First-principles data

- Ti3S4Se2 (#156), P atom occupying a Se lattice site (site 2 of 2), 1 in every 8 substituted: HISS DOS within ~0.4 eV of EF 0.096 states/eV per atom